Simulation summary

Calculations on a Se dopant on a S site (site 3 of 3) in orthorhombic AgHg₂BS₄ (space group Pmn2₁) (substituted fraction x = 1/16) with HSE06 yield a substitution energy E_sub of 0.11 eV. With PBEsol, we obtain for a neutral As vacancy in rhombohedral Ga₂NAs (space group R3m) (28-atom cell, μ_i = μ_i(pure element)) a formation energy of 0.08 eV. Calculations on monoclinic Rh₄CoNi₅ (space group C2/m) with PET-OMat-S (machine-learned potential) yield an enthalpy of formation of 0.05 eV/atom. Calculations on a Te dopant on an I site (site 2 of 3) in orthorhombic ordered ZrI₂.₅Cl₀.₅ (space group Amm2) (5% Te-doped) with r²SCAN+rVV10 (remark: doubtful) yield a cell spin magnetic moment of 0.000 μ_B and a highest spin moment of any atom of 0.000 μ_B. Calculations on hexagonal Mg₃La₃PdIn₂ (space group P6̄2m) with r2SCAN yield a N(E) within ~0.2 eV of E_F of 0.840 states/eV per atom. With BEEF-vdW, we obtain for a (010) slab of orthorhombic NbPtSi (space group Pnma) (film thickness 7.6 Å) (remark: doubtful: it includes the strain energy of another functional's geometry) a specific surface energy of 2.39 J/m^2. With HSE06, we obtain for Sn substituting for Sb in Ba3Sb2P (space group P-62m) (8.33% Sn) a cell spin magnetic moment of 1 μ_B and a highest spin moment of any atom of 0.226 μ_B. With LDA, we obtain for a Si dopant on an Al site in hexagonal Nb₄AlC₂P (space group P6̄m2) (substituted fraction x = 1/4) a N(E) within ~0.4 eV of E_F of 0.389 states/eV per atom. With HSE06, we obtain for trigonal MgZn₂N₂ (space group P3̄m1) an enthalpy of formation of -0.20 eV/atom. Calculations on a (110) slab of monoclinic Sc₈AgGa₂ (space group C2/m) (film thickness 4.4 Å) with LDA (remark: doubtful: it includes the strain energy of another functional's geometry) yield a specific surface energy of 1.31 J/m^2. Calculations on monoclinic Pt₂SnGeSe₂ (space group P2₁) with PET-OMat-S (machine-learned potential) yield an arithmetic mean of the Voigt and Reuss shear moduli of 52.68 GPa, an E_Hill of 135.9 GPa, a highest zone-center phonon frequency of the computed cell of 217.2 cm-1, a mixing energy relative to PtSnSe and PtGeSe in the Pca21 structure of 18.28 meV per atom, a Poisson's ratio ν_H in the Hill approximation of 0.290 and a polycrystalline longitudinal sound velocity of 4.198 km/s. Calculations on tetragonal yttrium tetraboride (space group P4/mbm) with HLE17 yield a N(E) within ~0.4 eV of E_F of 0.121 states/eV per atom. Calculations on a K dopant on a Sr site (13-fold site) in tetragonal ordered Ba₀.₅Sr₁.₅Zn (space group P4mm) (substituted fraction x = 1/12) with HSE06 yield a substitution energy E_sub of 0.75 eV. With LDA, we obtain for a neutral Li interstitial in orthorhombic Hf₂Pt₂InSb (space group Fdd2) (24-atom cell, μ_i = μ_i(pure element)) (remark: doubtful: it includes the strain energy of another functional's geometry) a formation energy of 0.22 eV. With HSE06, we obtain for tetragonal Sc₂InN₃ (space group I4/mmm) a calculated band gap of 1.57 eV. Calculations on P substituting for O (site 2 of 3) in Sr2Sn3O8 (space group C2/m) (1 in 16) with r2SCAN yield a cell spin magnetic moment of 1 μ_B and a highest spin moment of any atom of 0.546 μ_B.